{"formula": "AlSiCN", "sg": "P3m1", "xc": "a photodiode's simulation (drift-diffusion, with HSE06's gap and AMSET on r2SCAN's bands)", "remark": "for evenly absorbed light, since the calculation absorbs none", "photodiode f_3dB [GHz]": 43.46, "photodiode saturation current density [A/cm²]": 17527.9}
{"formula": "Ba2YInTe5", "sg": "Cmc21", "xc": "a photodiode's simulation (drift-diffusion, with HSE06's gap and AMSET on r2SCAN's bands)", "photodiode f_3dB [GHz]": 2.50, "product of 3 dB bandwidth and QE [GHz]": 2.50, "photodiode saturation current density [A/cm²]": 226.8, "QE at 670 nm [%]": 100}
{"formula": "PbSn3Se4", "sg": "Pm", "xc": "a photodiode's simulation (drift-diffusion, with HSE06's gap and carriers and r2SCAN+rVV10's spectrum)", "photodiode f_3dB [GHz]": 7.72, "product of 3 dB bandwidth and QE [GHz]": 7.56, "photodiode saturation current density [A/cm²]": 1920.1, "QE at 980 nm [%]": 98}
{"formula": "NaSbP2S6", "sg": "P21", "xc": "a photodiode's simulation (drift-diffusion, with HSE06's gap and carriers and r2SCAN+rVV10's spectrum)", "remark": "for evenly absorbed light, since the calculation absorbs none", "photodiode f_3dB [GHz]": 1.23, "photodiode saturation current density [A/cm²]": 824.0}
{"formula": "Cd3CrO6", "sg": "P-1", "xc": "a photodiode's simulation (drift-diffusion, with HSE06's gap and AMSET on r2SCAN's bands)", "photodiode f_3dB [GHz]": 0.15, "product of 3 dB bandwidth and QE [GHz]": 0.15, "photodiode saturation current density [A/cm²]": 10.2, "QE at 355 nm [%]": 100}
{"formula": "Na2MgSiO4", "sg": "Pc", "xc": "a photodiode's simulation (drift-diffusion, with HSE06's gap and AMSET on r2SCAN's bands)", "remark": "for evenly absorbed light, since the calculation absorbs none", "photodiode f_3dB [GHz]": 0.65, "photodiode saturation current density [A/cm²]": 189.7}
{"formula": "InAl2P3", "sg": "Cc", "xc": "a photodiode's simulation (drift-diffusion, with HSE06's gap and AMSET on r2SCAN's bands)", "photodiode f_3dB [GHz]": 19.43, "product of 3 dB bandwidth and QE [GHz]": 19.43, "photodiode saturation current density [A/cm²]": 1693.7, "QE at 213 nm [%]": 100}
{"formula": "BaAu2GeS4", "sg": "I222", "xc": "a photodiode's simulation (drift-diffusion, with HSE06's gap and carriers and r2SCAN+rVV10's spectrum)", "remark": "for evenly absorbed light, since the calculation absorbs none", "photodiode f_3dB [GHz]": 2.87, "photodiode saturation current density [A/cm²]": 538.7}